{"formula": "cubic Ca2AgIn", "sg": "Fm-3m", "case": "(110)-oriented surface, 5.3 Å film", "xc": "HISS", "remark": "doubtful: it includes the strain energy of another functional's geometry", "surface energy [J m⁻²]": 0.58}
{"formula": "monoclinic Cd3ZnSe3Te", "sg": "Cm", "case": "(010)-oriented surface, 6.4 Å film", "xc": "PBEsol", "surface energy [J m⁻²]": 0.29}
{"formula": "Y6RuGa2", "sg": "P-62m", "case": "(10-10) surface, 20.0 Å film", "xc": "r2SCAN", "surface energy [J m⁻²]": 1.08}
{"formula": "Zr4TiZn", "sg": "P4/mmm", "case": "(101) surface, 6.0 Å film", "xc": "PBEsol", "surface energy [J m⁻²]": 1.96}
{"formula": "tetragonal KNaGdTaO5", "sg": "P4/nmm", "case": "(100)-oriented surface, 5.6 Å film", "xc": "PBEsol", "surface energy [J m⁻²]": 0.73}
{"formula": "rhombohedral RhPt3Pd3", "sg": "R-3", "case": "(0001)-oriented surface, 9.0 Å film", "xc": "SevenNet-0 (machine-learned potential)", "surface energy [J m⁻²]": 1.30}
{"formula": "monoclinic manganese metagermanate", "case": "(001)-oriented surface, 5.2 Å film", "xc": "PBEsol", "remark": "not the ground state", "surface energy [J m⁻²]": 0.85}
{"formula": "tetragonal NbMoN", "sg": "P4/nmm", "case": "(100)-oriented surface, 10.8 Å film", "xc": "TM", "remark": "doubtful: it includes the strain energy of another functional's geometry", "surface energy [J m⁻²]": 3.47}
{"formula": "monoclinic InGa3AsSb3", "sg": "Cm", "case": "(010)-oriented surface, 13.8 Å film", "xc": "BEEF-vdW", "remark": "doubtful: it includes the strain energy of another functional's geometry", "surface energy [J m⁻²]": 0.33}
{"formula": "hexagonal Nb4AlC2P", "sg": "P-6m2", "case": "(11-20)-oriented surface, 7.9 Å film", "xc": "SevenNet-0 (machine-learned potential)", "surface energy [J m⁻²]": 2.19}
{"formula": "RhPt2Zn", "sg": "R-3m", "case": "(11-20) surface, 9.6 Å film", "xc": "vdW-DF-cx", "remark": "doubtful: it includes the strain energy of another functional's geometry", "surface energy [J m⁻²]": 2.52}
{"formula": "orthorhombic Ca2Ni2GaC", "sg": "Immm", "case": "(100)-oriented surface, 8.0 Å film", "xc": "r2SCAN", "surface energy [J m⁻²]": 1.44}